Computed values

Within ωB97X-D3(BJ), the ligand-exchange pathway from InH(CH3)2 + SiH4 to InH2(CH3) + SiH3CH3 in the gas phase is found to have an activation entropy at 298 K and 1 bar (from separated reactants, singlet path) of -152.0 J/(mol K) and a zero-point contribution to the activation enthalpy (from separated reactants, singlet path) of 10.1 kJ/mol.

the gas-phase reaction of IrH(CO)3 with CH3OH giving the oxidative-addition product IrH2(CH3O)(CO)3 was studied in ωB97X-D3(BJ), where its activation entropy at 298 K and 1 bar (from separated reactants, singlet path) equals -166.4 J/(mol K) and its zero-point contribution to the activation enthalpy (from separated reactants, singlet path) equals -5.3 kJ/mol.

the gas-phase reaction SiH2I2 + HBr → SiHBrI2 + H2 was studied in ωB97X-D3(BJ), where its activation entropy at 298 K and 1 bar (from separated reactants, singlet path) equals -133.8 J/(mol K) and its zero-point contribution to the activation enthalpy (from separated reactants, singlet path) equals 1.6 kJ/mol.

the gas-phase reaction SiF3CH3 + HF → SiF4 + CH4 was studied in ωB97X-D3(BJ), where its activation entropy at 298 K and 1 bar (from separated reactants, singlet path) equals -147.3 J/(mol K) and its zero-point contribution to the activation enthalpy (from separated reactants, singlet path) equals 0.1 kJ/mol.

the gas-phase protolysis Ni(CH2CHCH2)Cp + CH3CH2OH → Ni(CH2CHCH2)(CH3CH2O) + CpH was studied in ωB97X-D3(BJ), where its activation entropy at 298 K and 1 bar (from separated reactants, singlet path) equals -166.9 J/(mol K) and its zero-point contribution to the activation enthalpy (from separated reactants, singlet path) equals -8.7 kJ/mol.

the gas-phase abstraction Si(CH3)3(N(CH3)2) + O → Si(CH2)(CH3)2(N(CH3)2) + OH was studied in ωB97X-D3(BJ), where its activation entropy at 298 K and 1 bar (from separated reactants, triplet path) equals -120.9 J/(mol K) and its zero-point contribution to the activation enthalpy (from separated reactants, triplet path) equals -15.1 kJ/mol.

Within ωB97X-D3(BJ), the gas-phase reaction WF3I3 + HI → WF2I4 + HF is found to have an activation entropy at 298 K and 1 bar (from separated reactants, singlet path) of -161.8 J/(mol K) and a zero-point contribution to the activation enthalpy (from separated reactants, singlet path) of 0.5 kJ/mol.

Within ωB97X-D3(BJ), the gas-phase abstraction MoH2(EtCp)2 + CH3 → MoH(EtCp)2 + CH4 is found to have an activation entropy at 298 K and 1 bar (from separated reactants, doublet path) of -131.8 J/(mol K) and a zero-point contribution to the activation enthalpy (from separated reactants, doublet path) of 3.8 kJ/mol.